Computed values

Task: estimate the ωB97X-D3(BJ) result for gaseous CHClI2⁻ (doublet, in loosely held pieces, anion of: chlorodiiodomethane).
Answer: Hirshfeld spin population on the H atom 0.04, Hirshfeld spin population on the Cl atom 0.16, lowest Hirshfeld spin population on one I atom 0.00 and highest Hirshfeld spin population on one I atom 0.13